Computed values

formula, symmetry, system, method, result
Heusler Co2NbAl, -, -, r²SCAN+DMFT at 600 K with a fixed double counting, relative change in resistivity for a tenfold reduction in the assumed scattering rate 30 %; paramagnetic DMFT electronic thermal conductivity at 600 K 10.2 W/(m·K)
ErMn2Ge2, I4/mmm, -, r²SCAN+DMFT at 600 K with a fixed double counting, relative change in resistivity for a tenfold reduction in the assumed scattering rate 0.00 %; DMFT-calculated S²/ρ in the PM phase at 600 K 0.1 μW/(cm K²); paramagnetic DMFT electronic thermal conductivity at 600 K 5.3 W/(m·K)
Sc2Ti2N3, C2/m, -, r²SCAN+DMFT at 600 K, relative change in resistivity for a tenfold reduction in the assumed scattering rate 87 %
ThCo3, R-3m, -, r²SCAN+DMFT at 600 K with a fixed double counting, relative change in resistivity for a tenfold reduction in the assumed scattering rate 59 %
Er3Fe4Ge4, Immm, -, r²SCAN+DMFT at 600 K with a fixed double counting, relative change in resistivity for a tenfold reduction in the assumed scattering rate 7 %; paramagnetic DMFT electronic thermal conductivity at 600 K 7.3 W/(m·K)
Fe14GaGe, Cmmm, -, r²SCAN+DMFT at 600 K with a fixed double counting, relative change in resistivity for a tenfold reduction in the assumed scattering rate 7 %; DMFT-calculated S²/ρ in the PM phase at 600 K 0.0 μW/(cm K²); paramagnetic DMFT electronic thermal conductivity at 600 K 13.5 W/(m·K)
Zr6FeGa2, P-62m, -, r²SCAN+DMFT at 600 K with a fixed double counting, relative change in resistivity for a tenfold reduction in the assumed scattering rate 88 %
Fe3GaC, R-3m, "j: 0.3, double counting: fixed, bands: r2scan, kelvin: 600", r²SCAN+DMFT at 600 K with J = 0.3 eV and a fixed double counting, relative change in resistivity for a tenfold reduction in the assumed scattering rate 63 %
ErNiSb2, P4/nmm, -, r²SCAN+DMFT at 600 K with a fixed double counting, relative change in resistivity for a tenfold reduction in the assumed scattering rate 87 %
Mn3SnC, Pm-3m, -, r²SCAN+DMFT at 600 K with a fixed double counting, relative change in resistivity for a tenfold reduction in the assumed scattering rate 0.00 %; DMFT-calculated S²/ρ in the PM phase at 600 K 0.1 μW/(cm K²); paramagnetic DMFT electronic thermal conductivity at 600 K 6.5 W/(m·K)
MnBe2, P63/mmc, -, r²SCAN+DMFT at 600 K with a fixed double counting, relative change in resistivity for a tenfold reduction in the assumed scattering rate 20 %; DMFT-calculated S²/ρ in the PM phase at 600 K 0.1 μW/(cm K²); paramagnetic DMFT electronic thermal conductivity at 600 K 12.0 W/(m·K)
HoMn2Al2C, P4/mmm, -, r²SCAN+DMFT at 600 K with a fixed double counting, relative change in resistivity for a tenfold reduction in the assumed scattering rate 37 %; paramagnetic DMFT electronic thermal conductivity at 600 K 10.7 W/(m·K)
MnFe7, Pmmm, -, r²SCAN+DMFT at 600 K with a fixed double counting, relative change in resistivity for a tenfold reduction in the assumed scattering rate 9 %; DMFT-calculated S²/ρ in the PM phase at 600 K 0.0 μW/(cm K²); paramagnetic DMFT electronic thermal conductivity at 600 K 18.1 W/(m·K)
Fe13Rh3, P4/mmm, -, r²SCAN+DMFT at 600 K with a fixed double counting, relative change in resistivity for a tenfold reduction in the assumed scattering rate 9 %; DMFT-calculated S²/ρ in the PM phase at 600 K 0.0 μW/(cm K²); paramagnetic DMFT electronic thermal conductivity at 600 K 19.3 W/(m·K)
YCoGe, Pnma, -, r²SCAN+DMFT at 600 K with a fixed double counting, relative change in resistivity for a tenfold reduction in the assumed scattering rate 82 %
Fe5Pt4, I4/mmm, -, r²SCAN+DMFT at 600 K with a fixed double counting, relative change in resistivity for a tenfold reduction in the assumed scattering rate 5 %; DMFT-calculated S²/ρ in the PM phase at 600 K 0.3 μW/(cm K²); paramagnetic DMFT electronic thermal conductivity at 600 K 18.5 W/(m·K)